{"formula": "AlIr", "sg": "Pm-3m", "case": "random distribution of W on the Ir sublattice, 6% of Ir sites, equivalent to 2.8 per 100 total lattice sites", "xc": "PBEsol", "shortest distance from W to the nearest W [Å]": 2.51, "shortest distance from W to the nearest Ir [Å]": 3.00, "shortest distance from W to the nearest Al [Å]": 2.52, "shortest distance from Ir to the nearest Ir [Å]": 2.94, "shortest distance from Ir to the nearest Al [Å]": 2.49, "shortest distance from Al to the nearest Al [Å]": 2.89}
{"formula": "fluorinated monoclinic HfO2(-111) with 18.3 × 10¹⁴ F atoms/cm²", "case": "recoil ejection of HfF5 from the surface, outward-normal kick to the whole HfF5 group incl. shared ligands, 3 Hf-O and 7 F-Hf bonds to the surface, Hf 1.78 Å below the highest atom, 1.31 nm² cell, 0 K", "xc": "r2SCAN", "mean Bader charge of the O bonded to it (before the kick) [e]": -1.28}
{"formula": "AlOs", "sg": "Pm-3m", "case": "vacancy-mediated migration of scandium, on the Al sublattice, in a pair with one Al vacancy", "xc": "PBEsol on r²SCAN geometries", "remark": "not checked against measurements; an upper bound; activation energies built on it missed their lab check", "migration barrier (in all three dimensions) [eV]": 4.04, "top of the highest hop in which the guest moves (above the lowest guest-vacancy pair) [eV]": 3.89}
{"formula": "cubic La2O3", "case": "palladium at the lanthanum position (Pd_La), at the 8a Wyckoff position with 6 O nearest neighbours, average distance 2.45 Å", "xc": "HSE06", "remark": "less sure for a partly filled d or f shell; r2SCAN misplaces the host's 4f levels; a charge may not be stable; the host's gap may be too narrow", "transition level above valence band (+1/0) [eV]": 1.92, "transition level below conduction band (+1/0) [eV]": 3.02, "transition level above valence band (0/-1) [eV]": 1.94, "transition level below conduction band (0/-1) [eV]": 3.01}
{"formula": "polar orthorhombic (Pca21) ZrO2 with Sr on 6.25% of the cation sites and W on 6.25% of the cation sites", "case": "stress-free, one quasi-random Zr28Sr2W2O64 cell, uniform polarization reversal with oxygen crossing the cation planes, through Pbcm", "xc": "r²SCAN+rVV10", "remark": "not checked against measurements", "switching barrier [meV per formula unit]": 112.2, "energy of the reversed state relative to the start, with the dopants left in place [meV per formula unit]": 0.8, "spontaneous polarization (half the charge switched along c) [μC/cm²]": 67.8}
{"formula": "α-cristobalite SiO2(101) with 4.9 single silanols per nm²", "case": "band of the Hf-O stretch of O bonded to Hf and Zn (mixed with the motion of the slab's own bonds; one mode per cell) at the reacting site after the step Zn-O-H* + Hf(NMe2)4 → Zn-O-Hf(NMe2)3* + HNMe2 (earlier: ZnMe2 binds at O-H and loses Me as CH4, then H2O replaces the grafted group's Me with OH, releasing CH4), 1.6 nm² cell", "xc": "PBEsol", "remark": "such values missed their lab check in r2SCAN+rVV10; the product may have lower forms; less sure, as it couples to atoms that were held", "harmonic wavenumber [cm-1]": 725}
{"formula": "perovskite SrTiO3 with 2 substitutional Na_Sr and 1 V_O in 8 formula units", "case": "most stable configuration found, stress-free, Pm symmetry, pseudocubic setting (a ≤ b ≤ c)", "xc": "LDA", "remark": "the same calculation in PBEsol on the r2SCAN+rVV10 structure missed its lab check; its symmetry isn't settled", "optical permittivity along a": 6.16, "optical permittivity along b": 6.07, "optical permittivity along c": 5.87}
{"formula": "amorphous oxide of In and Ga in the atomic ratio 1:5", "case": "O atom (bonded to 3 Ga; to 2 Ga without the defect; 4.00 Å from the defect) at an O vacancy (charge +2; the missing O was bonded to 3 Ga; nearest metals Ga at 1.4 Å, Ga at 2.2 Å, Ga at 2.4 Å, Ga at 3.4 Å and Ga at 3.5 Å)", "xc": "r2SCAN", "remark": "such values missed their lab check; a learned potential made the glass; the structure isn't a minimum in HSE06; includes a lasting rearrangement of the glass", "quadrupole coupling C_Q of ¹⁷O [MHz]": 5.78, "field-gradient asymmetry η": 0.29}
{"formula": "Zn cluster with 3 atoms on a free-standing MoS2 single layer containing V_S at one in 16 top S sites", "case": "most stable 3D or vertical isomer", "xc": "r²SCAN+rVV10", "shortest Zn-Zn distance within the cluster [Å]": 2.40, "shortest distance to a surface S atom [Å]": 2.60, "net Bader charge on the cluster [e]": 0.74, "net Hirshfeld spin moment on the cluster [μB]": 0.2, "adhesion energy against the free cluster frozen in this shape (positive if bound) [eV]": 3.08}
{"formula": "water-mediated scission of the Si-Si σ bond in SiH3-SiH3 in the aqueous phase (silicon cluster model)", "case": "+6 explicit H2O, pure H2O, associative", "xc": "B3LYP-D4/C-PCM", "remark": "this method missed its lab check", "Gibbs energy rise at 25 °C (between the two points that set ωB97M-V's barrier) [kJ/mol]": 131.8}
{"formula": "amorphous oxide of Ga and Zn in the atomic ratio 1:5", "case": "O atom (bonded to 1 Ga and 3 Zn; 2.79 Å from the defect) at an O vacancy holding one H (charge -1; as H on metal; the missing O was bonded to 2 Ga and 1 Zn; nearest metals Ga at 1.4 Å, Ga at 1.6 Å, Zn at 1.7 Å, Zn at 3.2 Å and Zn at 3.3 Å)", "xc": "LAK on r²SCAN geometries", "remark": "such values missed their lab check; a learned potential made the glass; it may ionize in a larger cell; metals trap two of the electrons, and in HSE06 such forms are almost never as stable as charge +1", "quadrupole coupling C_Q of ¹⁷O [MHz]": 2.77}
{"formula": "Si(110), with one H on each top Si atom", "case": "etch step (*Si)(*SiH)2Si(CH3) + H2O(g) → (*Si)(*SiH)Si(CH3)(OH) + *SiH2 (H2O breaking the Si-Si chain bond), 1.25 nm² cell", "xc": "transition-state theory on HSE06-D3(BJ)//r²SCAN+rVV10 with a ωB97M-V cluster correction", "remark": "r2SCAN+rVV10 missed its lab check on barriers", "log10 of the rate of crossing the barrier in s⁻¹ (from the gas at 1 Torr, per free site, 25 °C)": -40.7, "log10 of the rate of crossing the barrier in s⁻¹ (from the gas at 1 Torr, per free site, 250 °C)": -22.4, "log10 of the rate of crossing the barrier in s⁻¹ (from the gas at 1 Torr, per free site, 600 °C)": -12.6, "log10 of the rate constant of crossing the barrier in s⁻¹ (from the adsorbed state, 25 °C)": -34.6}
{"formula": "a single Co adatom at an A step (with a square microfacet) of Re(0001)", "xc": "PBEsol", "remark": "the same calculation in r2SCAN+rVV10 missed its lab check on barriers; functionals disagree on its spin", "hopping barrier on the upper terrace [eV]": 0.409, "hopping barrier along the step's foot [eV]": 1.049, "barrier for descending the step by a hop, from its upper edge [eV]": 0.867, "Ehrlich-Schwoebel barrier by a hop (descent saddle less terrace saddle) [eV]": 0.459, "barrier for descending the step by exchange, from its upper edge [eV]": 0.767, "Ehrlich-Schwoebel barrier by exchange (descent saddle less terrace saddle) [eV]": 0.359}
{"formula": "reaction Rh(EtCp)(chd)* + O* → Rh(cyclo[C(CHCH3)CHCHCHCH])(chd)* + OH* on Rh(100)", "case": "chd: 1,3-cyclohexadiene", "xc": "r²SCAN+rVV10//rev-vdW-DF2", "remark": "this method puts whole depositions too far uphill; a bond is so stretched that an adsorbate may be little more than its pieces; an adsorbate's ring lies on the surface, and has nearly left its metal", "reaction energy (each species adsorbed separately) [eV]": -3.56}
{"formula": "SiH2I2 adsorbed on Si-terminated CoSi2(111) precovered with 2.7 Me-amd per nm²", "case": "1.49 nm² cell, Me-amd: N,N'-dimethylacetamidinate", "xc": "r²SCAN+rVV10//rev-vdW-DF2", "remark": "the same calculation in rev-vdW-DF2 missed its lab check on clean surfaces; the layer has a lower arrangement that the search missed", "adsorption energy (negative if bound) [eV]": -0.71}
{"formula": "bare NiSi(010), in the setting Pnma, whose b is the shortest axis", "case": "surface Si atom (bonded to 4 Ni and Si, and to N of the adsorbate; 0.1 Å above the adsorbate-free surface's top heavy atom; one of 2 alike) beside intact adsorbed Zr(NMe2)4, coverage 0.44 per nm²", "xc": "r²SCAN on r²SCAN+rVV10 geometries", "remark": "the thin slab distorts; the surface is metastable, as it has a lower form; partly dissociated, with a bond stretched by over 18%", "Bader charge of Si (ground state) [e]": 0.86, "Bader charge of Si (with the core hole, counting its charge) [e]": 0.13, "range of the initial-state Si 2p3/2 shifts over the like atoms (highest less lowest) [eV]": 0.06}
{"formula": "amorphous In-Ga oxide (In:Ga = 1:2)", "case": "O atom (bonded to 1 In and 2 Ga; 2.32 Å from the defect) at interstitial H (charge -1; as H on metal; nearest metals Ga at 1.6 Å, Ga at 1.8 Å, Ga at 2.9 Å, Ga at 3.1 Å and In at 3.2 Å)", "xc": "r2SCAN", "remark": "not checked against measurements; a learned potential made the glass; usually not the lowest form at this charge; includes a lasting rearrangement of the glass; without the cell's charged background, about 0.2 eV higher per unit of positive charge; with the core hole its sign may differ", "initial-state O 1s binding-energy shift (relative to its element's mean in the defect-free film) [eV]": 0.25, "initial-state O 1s binding-energy shift (relative to the same atom without the defect) [eV]": -0.32}
{"formula": "dissociation of adsorbed CH4 into adsorbed CH3 and H on the Al/Ru-terminated RuAl(110) surface", "xc": "optB88-vdW//rev-vdW-DF2", "remark": "not checked against measurements", "reaction energy (each species adsorbed separately) [eV]": -0.04}
{"formula": "sapphire (Al2O3)", "case": "molybdenum at the aluminum position (Mo_Al), charge -1, spin 1, about C3 symmetry, nucleus: Al with 6 O at 1.85 to 2.00 Å, 3.57 Å from the atom with the most spin, mean of 3 alike", "xc": "DD-PBE0 on HSE06 geometries", "quadrupole coupling eQVzz/h of ²⁷Al [MHz]": -5.80, "net spin on the atom (in its Voronoi cell) [electrons]": 0.003}
{"formula": "gaseous Rh(CH3S)F5", "xc": "ωB97M-V//ωB97X-D3(BJ)", "remark": "spin-contaminated; a ground state's spin is unsure; a species has a lower, rearranged form", "energy of the quartet relative to the doublet [kJ/mol]": 1.8}
{"formula": "adsorbed CH3NHCCH on θ-CuAl2(101) with mixed Al/Cu termination", "xc": "optB88-vdW//rev-vdW-DF2", "remark": "the same calculation in rev-vdW-DF2 missed its lab check", "adsorption energy (negative if bound) [eV]": -2.68, "formation energy (against CH4(g), NH3(g) and H2(g)) [eV]": 3.22}
{"formula": "MgZnO2 (space group 26, Pmc2₁) with an Si concentration of 6.6×10²⁰ cm⁻³ on Zn sites (3.12% of them)", "case": "ordered alloy supercell, periodic charge-neutral doping, pristine r2SCAN lattice constants", "xc": "r2SCAN", "remark": "not checked against measurements", "change from spin-orbit coupling in the Fermi level's depth in the band (undoped host with as many electrons in rigid bands) [eV]": 0.000}
{"formula": "gaseous Ni(OMe)", "case": "name: methoxonickel", "xc": "binary-encounter-Bethe (BEB) theory on G0W0 levels//ωB97X-D3(BJ)", "remark": "not checked against measurements", "electron-impact ionization rate coefficient (Maxwellian electrons, kT = 2 eV) [m³/s]": 4.3e-16, "electron-impact ionization rate coefficient (Maxwellian electrons, kT = 3 eV) [m³/s]": 2.7e-15, "electron-impact ionization rate coefficient (Maxwellian electrons, kT = 5 eV) [m³/s]": 1.5e-14, "electron-impact ionization rate coefficient (Maxwellian electrons, kT = 10 eV) [m³/s]": 6.7e-14}
{"formula": "beta-N4Si3", "case": "phosphorus-oxygen pair (P_Si–O_i), μ_tot(q = -2) = 1 μB, μ_tot(q = -3) = 0 μB, q = -3 in a metastable atomic configuration", "xc": "HSE06", "remark": "one charge is never the lowest (negative U); such energies were too low in their lab check", "vertical photoionization energy (electron release from charge -3) [eV]": 2.87, "vertical emission energy if radiative (hole capture at charge -3) [eV]": 2.90}